Simulation summary

| crystal | system | theory | remark | isotropic N-14 hyperfine coupling of the atom with the most spin (charge state +1) [MHz] |
|---|---|---|---|---|
| near-interface O vacancy with 2 N substituting for 2 adjacent O in model 2 of a-SiO2 on a-InGaZnO4 | depth in a-InGaZnO4 = 1.2 Å, relative to interface 1 | hybrid DFT (HSE06) | one site in one model; this method missed its lab check | 32.1 |